| Formula | Space group | Theory | Result |
|---|---|---|---|
| MnCuAu<sub>4</sub> | P4/mmm | DFT (r2SCAN) | resistivity times mean free path along worst axis 16.8 ×10⁻¹⁶ Ω m² |
| Ti<sub>4</sub>CAs<sub>2</sub>P | P-3m1 | DFT (r2SCAN) | resistivity times mean free path along worst axis 26.1 ×10⁻¹⁶ Ω m² |
| Y2RhIr | P4/mmm | DFT (r2SCAN) | resistivity times mean free path along worst axis 16.9 ×10⁻¹⁶ Ω m² |
| Sc<sub>4</sub>Co<sub>3</sub>Au | P4/mmm | DFT (r2SCAN) | resistivity times mean free path along worst axis 16.1 ×10⁻¹⁶ Ω m²; spin polarisation of current 94 % |
| CaAuZn<sub>11</sub> | C2/m | DFT (r2SCAN) | resistivity times mean free path along worst axis 13.6 ×10⁻¹⁶ Ω m² |
| Sr<sub>3</sub>ScSn<sub>6</sub> | R-3c | DFT (r2SCAN) | resistivity times mean free path along worst axis 43.9 ×10⁻¹⁶ Ω m² |
| Sc<sub>2</sub>NiGe<sub>2</sub> | C2/m | DFT (r2SCAN) | resistivity times mean free path along worst axis 27.5 ×10⁻¹⁶ Ω m²; spin polarisation of current 18 % |
| TiMoB<sub>4</sub> | Immm | DFT (r2SCAN) | resistivity times mean free path along worst axis 10.6 ×10⁻¹⁶ Ω m² |
| Ta<sub>5</sub>Mo<sub>4</sub>Rh | P4/mmm | DFT (r2SCAN) | resistivity times mean free path along worst axis 18.1 ×10⁻¹⁶ Ω m² |
| YAuAl<sub>4</sub> | Cmcm | DFT (r2SCAN) | resistivity times mean free path along worst axis 25.0 ×10⁻¹⁶ Ω m² |
| NbV2Co9 | P4/mmm | DFT (r2SCAN) | resistivity times mean free path along worst axis 30.0 ×10⁻¹⁶ Ω m²; spin polarisation of current -38 % |
| Zr<sub>2</sub>AuAl | P4/mmm | DFT (r2SCAN) | resistivity times mean free path along worst axis 22.9 ×10⁻¹⁶ Ω m² |
| EuGaSn | P63/mmc | DFT (r2SCAN) | resistivity times mean free path along worst axis 96.2 ×10⁻¹⁶ Ω m² |
| Pd<sub>8</sub>Ge<sub>2</sub>Bi | C2/m | DFT (r2SCAN) | resistivity times mean free path along worst axis 17.5 ×10⁻¹⁶ Ω m² |
| Ti<sub>2</sub>Pt<sub>9</sub>Sn | P4/mmm | DFT (r2SCAN) | resistivity times mean free path along worst axis 52.8 ×10⁻¹⁶ Ω m² |
| FeNi4Pt | C2/m | DFT (r2SCAN) | resistivity times mean free path along worst axis 10.7 ×10⁻¹⁶ Ω m²; spin polarisation of current 62 % |
| Ba2Ni3CuSi2 | P3m1 | DFT (r2SCAN) | resistivity times mean free path along worst axis 110 ×10⁻¹⁶ Ω m² |
| Sc<sub>3</sub>Pd<sub>5</sub>In | P6<sub>3</sub>/mcm | DFT (r2SCAN) | resistivity times mean free path along worst axis 19.0 ×10⁻¹⁶ Ω m² |
| LaSc<sub>2</sub>Zn<sub>3</sub> | P4/mmm | DFT (r2SCAN) | resistivity times mean free path along worst axis 30.2 ×10⁻¹⁶ Ω m²; spin polarisation of current -19 % |
| Y<sub>6</sub>C<sub>2</sub>AsS<sub>3</sub> | C2/m | DFT (r2SCAN) | resistivity times mean free path along worst axis 45.8 ×10⁻¹⁶ Ω m² |
| Pd<sub>6</sub>Cu<sub>2</sub>Ge | C2/m | DFT (r2SCAN) | resistivity times mean free path along worst axis 19.0 ×10⁻¹⁶ Ω m² |
| Tl<sub>3</sub>Sc<sub>2</sub>PaS<sub>6</sub> | C2/m | r²SCAN+rVV10 | resistivity times mean free path along worst axis 127 ×10⁻¹⁶ Ω m²; spin polarisation of current -4 % |
| BaLa<sub>5</sub>In<sub>6</sub> | P2/m | DFT (r2SCAN) | resistivity times mean free path along worst axis 37.0 ×10⁻¹⁶ Ω m² |
| FeCoP<sub>2</sub> | P2<sub>1</sub>/m | DFT (r2SCAN) | resistivity times mean free path along worst axis 41.2 ×10⁻¹⁶ Ω m² |
| ScPtGaSi | C2/m | DFT (r2SCAN) | resistivity times mean free path along worst axis 26.5 ×10⁻¹⁶ Ω m² |
| PaRhIn<sub>5</sub> | P4/mmm | DFT (r2SCAN) | resistivity times mean free path along worst axis 41.9 ×10⁻¹⁶ Ω m² |
| NbRh<sub>3</sub> | P6<sub>3</sub>/mmc | DFT (r2SCAN) | resistivity times mean free path along worst axis 9.85 ×10⁻¹⁶ Ω m² |
| La<sub>2</sub>AgSn<sub>2</sub> | P4/mbm | DFT (r2SCAN) | resistivity times mean free path along worst axis 26.4 ×10⁻¹⁶ Ω m² |
| MgAg<sub>2</sub>In<sub>2</sub> | Pmmn | DFT (r2SCAN) | resistivity times mean free path along worst axis 20.1 ×10⁻¹⁶ Ω m² |
| LuOs<sub>2</sub>Al<sub>10</sub> | Cmcm | DFT (r2SCAN) | resistivity times mean free path along worst axis 46.8 ×10⁻¹⁶ Ω m² |
| Ta<sub>2</sub>Pd<sub>9</sub>Te | P4/mmm | DFT (r2SCAN) | resistivity times mean free path along worst axis 82.2 ×10⁻¹⁶ Ω m² |
| Y<sub>3</sub>Cu<sub>4</sub>Sn<sub>4</sub> | Immm | DFT (r2SCAN) | resistivity times mean free path along worst axis 50.3 ×10⁻¹⁶ Ω m² |